Calculated properties

r2SCAN predicts that a Sn dopant on a C site (site 3 of 3) in ordered Ge0.75Si0.25C [Cm] (1 out of 16) has a cell length a of 6.628 Å, a unit-cell parameter b of 6.612 Å, a lattice parameter c of 5.660 Å, a mean separation between the doped site and its nearest neighbour (NN) of 2.132 Å and a relative variation of the volume per atom of 6.429 %.
PET-OMat-S (machine-learned potential) gives Ge5 S6 [C2/m] an average volume per atom of 20.6 Å³ per atom.
LDA predicts that a (100) slab of Ag1 Mg1 Sr1 (ca. 8 Å thick, in the ordered crystal's own setting) (remark: doubtful) has a D(E) averaged from about 0.2 eV below to about 0.2 eV above E_F of 0.605 states/eV per atom.
HSE06 gives a (111) slab of B1 Mn2 Rh6 [Fm-3m] (17.9 Å slab) a computed band-gap energy of 0.00 eV.
PBEsol gives a neutral Ca antisite on the Au site (5-fold site) in Au3 Ca2 Ga4 In1 [P-4m2] (30-atom host supercell) a D(E) averaged from about 0.4 eV below to about 0.4 eV above E_F of 0.391 states/eV per atom.
HSE06 predicts that a (001) slab of Mg2C3 (magnesium sesquicarbide) [Pnnm] (9.3 Å slab) has an ionization potential (IP) of 3.98 eV.
PBEsol gives a (11-20) slab of Co1 Pd1 Si4 [R-3m] (7.7 Å slab) a workfunction of 4.98 eV.
HSE06 predicts that Os1 Rh8 Ru1 [P2/m] has a D(E) averaged from about 0.4 eV below to about 0.4 eV above E_F of 0.857 states/eV per atom, a G_H of 191.3 GPa, a Hill-averaged Young's modulus of 476.9 GPa, a highest phonon frequency at q = 0 for the cell used in the calculation of 239.5 cm-1, a VRH Poisson's ratio of 0.246 and a v_L (polycrystal) of 6.436 km/s.
PET-OMAD-S+D3(BJ) (machine-learned potential) gives Bi8 Cl1 Se5 [R-3m] (distant pair) a pair interaction energy E_int (negative values indicate attraction) of 0.156 eV.
r2SCAN+rVV10 predicts that a neutral Pd vacancy in 1T-palladium diselenide [P-3m1] (27-atom host supercell) has a mean outward relaxation of the nearest neighbours around the defect of 0.061 Å and a largest displacement of a host atom of 0.069 Å.
LDA gives Bi1 In1 Pd2 Sn1 [C2/m] a D(E) averaged from about 0.4 eV below to about 0.4 eV above E_F of 0.418 states/eV per atom.
SOGGA predicts that a (100) slab of Al4 Co1 Ni2 [C2/m] (8.7 Å slab) has a D(E) averaged from about 0.2 eV below to about 0.2 eV above E_F of 0.383 states/eV per atom.
r2SCAN predicts that a Se dopant on a S site in a sheet of NbS2 (niobium disulfide) (1 out of 24) (remark: doubtful: the cells may differ in a second way, such as a distortion that only some of them made, so their differences needn't come from the stated change) has a substitutional energy of -0.14 eV.
HISS gives ordered Sc0.25In0.5Ga0.25N [Cm] a computed band-gap energy of 2.86 eV.
r2SCAN predicts that Sn substituting for Bi in rhombohedral Bi [R-3m] (1 in 32) has a cell length a of 4.504 Å, a lattice parameter c of 12.54 Å, a mean distance between the dopant and its 6 nearest neighbours of 3.289 Å and a relative variation of the volume per atom of -0.151 %.
rev-vdW-DF2 predicts that Ta4Mo5 [I4/mmm] has a D(E) averaged from about 0.2 eV below to about 0.2 eV above E_F of 0.608 states/eV per atom.
MACE-MPA-0 (machine-learned potential) gives Bi1 Br1 Ca1 S2 [C2/m] a ΔH_f of -1.29 eV atom⁻¹.
PET-OMat-S+D3(BJ) (machine-learned potential) gives a neutral Cs antisite on the Rb site in Au1 Cs1 P1 Rb1 [Ama2] (32-atom cell, μ_i = μ_i(pure element)) an E_form of -0.02 eV.
TM gives a (100) slab of Ba1 Ge3 Pd1 [I4mm] (9.1 Å slab) (remark: doubtful) a D(E) averaged from about 0.2 eV below to about 0.2 eV above E_F of 0.407 states/eV per atom.
r2SCAN gives Ag1 Ba2 Cu1 La2 O8 [Amm2] a D_calc of 6.832 g cm⁻³, a mean NN distance of 2.147 Å, a cell length a of 5.616 Å, a unit-cell parameter b of 5.635 Å, a lattice parameter c of 13.09 Å and a Cu–neighbour distance averaged over the 6 closest atoms of 2.034 Å.
r2SCAN gives a neutral H interstitial defect in Si2 Sn1 [P2/m] (24-atom host supercell) a computed ε(lowest unoccupied) − ε(highest occupied) of 0.000 eV.
LDA predicts that Pd substituting for Sn in Ag2ZnSnS4 [I-42m] (1 in 4) (remark: doubtful) has a total spin moment per cell of 0.265 μ_B and a highest spin magnetic moment among all atomic sites of 0.024 μ_B.
HSE06 predicts that Br18 Mg3 Mn1 Sn2 [P-1] has a computed band-gap energy of 0.92 eV.
HSE06 gives a (010) slab of Ge1 Ir1 Ti1 [Pnma] (7.9 Å slab) (remark: doubtful: it includes the strain energy of another functional's geometry) an E_surf of 2.00 J/m^2.